* SiH₂I₂ + HCOOH → SiHI₂OCHO + H₂ (gas-phase protonolysis): r2SCAN-D4//ωB97X-D3(BJ) reaction enthalpy at 298 K -73.4 kJ/mol
* the gas-phase reaction RuH2(PF3)4 + NH3 → RuH(NH2)(PF3)4 + H2: ωB97M(2)//PBE0-D3(BJ) (remark: not checked against measurements; a species has a lower, rearranged form) reaction enthalpy at 298 K 195.4 kJ/mol
* gas-phase insertion Pt(CH3)3Cp + SiH2 → Pt(SiH2CH3)(CH3)2Cp: r2SCAN-D4//ωB97X-D3(BJ) (remark: the same calculation in ωB97M-V missed its lab check on transition metals' reaction enthalpies) reaction enthalpy at 298 K -367.6 kJ/mol
* SiH₂I₂ + HCOOH → SiH₂IOCHO + HI (gas-phase protonolysis): r2SCAN-D4//ωB97X-D3(BJ) reaction enthalpy at 298 K -5.7 kJ/mol
* the gas-phase reaction Co(iPr-amd)2 → CoH(iPr-amd) + CH3CH(CH3)NC(CH3)NC(CH3)CH3, iPr-amd: N,N'-diisopropylacetamidinate: r2SCAN-D4//PBE0-D3(BJ) (remark: not checked against measurements) reaction enthalpy at 298 K 242.7 kJ/mol
* the gas-phase reaction Al(C2H5)2(EtCp) → AlH(C2H5)(EtCp) + C2H4: r2SCAN+rVV10//PBE0-D3(BJ) (remark: the same calculation in ωB97M-V missed its lab check) reaction enthalpy at 298 K 121.4 kJ/mol
* reaction SiH₂Cl₂(g) + Si₂H₆(g) → SiH₃SiH₂Cl(g) + SiH₃Cl(g): CCSD(T)//ωB97X-D3(BJ) (remark: not checked against measurements) reaction enthalpy at 298 K 8.9 kJ/mol
* gas-phase reaction SiBr3CH3 → SiBr2CH2 + HBr: ωB97M(2)//PBE0-D3(BJ) reaction enthalpy at 298 K 332.8 kJ/mol
* gas-phase reaction Rh(EtCp)(cod) → Rh(cyclo[C(CH2)CHCHCHCH])(cod) + CH3, cod: 1,5-cyclooctadiene: r2SCAN+rVV10//PBE0-D3(BJ) (remark: not checked against measurements) reaction enthalpy at 298 K 292.5 kJ/mol
* gas-phase reaction Hf(MeCp)2(CH3)2 + cyclo[OSiH2OSiH2] → Hf(OSiH2OSiH2CH3)(MeCp)2(CH3), second reactant: a molecular model of a siloxane ring of two Si; surface modeled: silica: PBE0-D3(BJ)//ωB97X-D3(BJ) (remark: not checked against measurements) reaction enthalpy at 298 K -226.4 kJ/mol
* gas-phase reaction Al(hfac)I2 → Al(hfac)I + I, hfac: hexafluoroacetylacetonate: r2SCAN+rVV10//PBE0-D3(BJ) (remark: not checked against measurements) reaction enthalpy at 298 K 275.4 kJ/mol
* the gas-phase reaction CH3C(CH2)NC(CH3)NCCH2 → CH3C(CH2)NCCH2 + CH2CNH: rev-vdW-DF2//PBE0-D3(BJ) (remark: not checked against measurements) reaction enthalpy at 298 K 115.7 kJ/mol
* gas-phase reaction Ta(NtBu)H(NEtMe)2 → Ta(NtBu)(NEtMe) + HNEtMe: r2SCAN-D4//PBE0-D3(BJ) (remark: not checked against measurements) reaction enthalpy at 298 K 343.3 kJ/mol
* gas-phase addition pathway from MoO₂Cl₂ + CH₄ to Mo(CH₃O)(OH)Cl₂: CCSD(T)//ωB97X-D3(BJ) (remark: not checked against measurements) reaction enthalpy at 298 K 148.2 kJ/mol
* homogeneous gas reaction in which InF₃ and Al(CH₃)₃ swap ligands to yield In(CH₃)F₂ and Al(CH₃)₂F: CCSD(T)//ωB97X-D3(BJ) (remark: not checked against measurements) reaction enthalpy at 298 K -172.1 kJ/mol
* gas-phase reaction Zr(CH3)2Cp2 → ZrCp2 + C2H6: r2SCAN+rVV10//PBE0-D3(BJ) (remark: not checked against measurements) reaction enthalpy at 298 K 163.1 kJ/mol
* gas-phase silylation Pt(CH3)2(cod) + Si2H6 → Pt(SiH3)(CH3)(cod) + SiH3CH3, cod: 1,5-cyclooctadiene: ωB97M-V//ωB97X-D3(BJ) (remark: not checked against measurements) reaction enthalpy at 298 K -98.2 kJ/mol, Gibbs energy of reaction at 100 °C and 1 bar -101.5 kJ/mol, Gibbs energy of reaction at 200 °C and 1 bar -101.9 kJ/mol, Gibbs energy of reaction at 300 °C and 1 bar -102.2 kJ/mol, Gibbs energy of reaction at 400 °C and 1 bar -102.4 kJ/mol
* the gas-phase reaction SiCl3(CH2CH2CH3) + SiH3OSiOSiH3 → SiCl(OSiH3)2(SiCl2(CH2CH2CH3)), second reactant: a molecular model of a twofold Si, which is a silylene; surface modeled: silica: PW6B95-D3(BJ)//ωB97X-D3(BJ) (remark: not checked against measurements) reaction enthalpy at 298 K -147.2 kJ/mol
* gas-phase reaction CoCp(CO) + Si(CH3)(OSiH3)3 → Co(Si(OSiH3)3)(CH3)Cp(CO), second reactant: a molecular model of a methyl; surface modeled: a low-k organosilicate: r2SCAN-D4//ωB97X-D3(BJ) (remark: not checked against measurements; a species has a lower, rearranged form; a species is a high-lying singlet, not what would really form) reaction enthalpy at 298 K -47.7 kJ/mol
* the gas-phase reaction AlH2I → AlHI + H: CCSD(T)//PBE0-D3(BJ) (remark: not checked against measurements) reaction enthalpy at 298 K 346.2 kJ/mol
* gas-phase reaction H2O + cyclo[CH2SiH2CH2SiH2] → CH3SiH2CH2SiH2OH, second reactant: a molecular model of a carbosilane ring of two Si; surface modeled: a low-k organosilicate: r2SCAN-D4//ωB97X-D3(BJ) (remark: not checked against measurements) reaction enthalpy at 298 K -175.4 kJ/mol
* homogeneous gas reaction in which B(CH₃)₃ and BH₃ swap ligands to yield BH(CH₃)₂ and BH₂CH₃: PW6B95-D3(BJ)//ωB97X-D3(BJ) (remark: not checked against measurements) reaction enthalpy at 298 K -6.6 kJ/mol
* homogeneous gas reaction in which Rh(CH₂CHCH₂)₃ and SiH(CH₃)₃ swap ligands to yield RhH(CH₂CHCH₂)₂ and Si(CH₂CHCH₂)(CH₃)₃: PBE0-D3(BJ)//ωB97X-D3(BJ) (remark: not checked against measurements) reaction enthalpy at 298 K 13.4 kJ/mol
* gas-phase reaction Ge(hfac)2 + H2O → Ge(OH)(hfac) + Hhfac, hfac: hexafluoroacetylacetonato: ωB97M(2)//PBE0-D3(BJ) (remark: not checked against measurements) reaction enthalpy at 298 K 24.9 kJ/mol
* homogeneous gas reaction in which PtF₆ and AlH(CH₃)₂ swap ligands to yield PtHF₅ and Al(CH₃)₂F: PBE0-D3(BJ)//ωB97X-D3(BJ) (remark: not checked against measurements; a species has a lower, rearranged form; strong spin-orbit coupling is left out) reaction enthalpy at 298 K -290.4 kJ/mol
* gas-phase reaction GeI4 + NH3 → GeI3(NH2) + HI: ωB97M(2)//PBE0-D3(BJ) (remark: not checked against measurements) reaction enthalpy at 298 K 62.0 kJ/mol
* the gas-phase reaction CH3CHCH2 → CH2CH + CH3: rev-vdW-DF2//PBE0-D3(BJ) (remark: not checked against measurements) reaction enthalpy at 298 K 417.4 kJ/mol
* gas-phase reaction SiH3(NHEt) → SiH3(NH2) + C2H4: ωB97M(2)//PBE0-D3(BJ) (remark: not checked against measurements) reaction enthalpy at 298 K 67.8 kJ/mol
* gas-phase protolysis Ir(MeCp)(chd) + HCl → Ir(chd)Cl + MeCpH, MeCpH: 1-methylcyclopentadiene, chd: 1,3-cyclohexadiene: PBE0-D3(BJ)//ωB97X-D3(BJ) (remark: the same calculation in ωB97M-V missed its lab check on transition metals' reaction enthalpies) reaction enthalpy at 298 K 101.7 kJ/mol
* gas-phase reaction SiHMe(OEt)2 + HF → SiMeF(OEt)2 + H2: r2SCAN-D4//PBE0-D3(BJ) reaction enthalpy at 298 K -160.6 kJ/mol
* gas-phase reaction TeEt2 + NH3 → TeEt(NH2) + C2H6: ωB97M-V//PBE0-D3(BJ) (remark: not checked against measurements) reaction enthalpy at 298 K 17.6 kJ/mol, Gibbs energy of reaction at 298 K and 1 bar 15 kJ/mol, Gibbs energy of reaction at 500 K and 1 bar 12 kJ/mol, Gibbs energy of reaction at 700 K and 1 bar 10 kJ/mol
* the gas-phase abstraction MoO2F2 + H → MoO2F + HF: PW6B95-D3(BJ)//ωB97X-D3(BJ) (remark: the same calculation in ωB97M-V missed its lab check on transition metals' reaction enthalpies) reaction enthalpy at 298 K -17.1 kJ/mol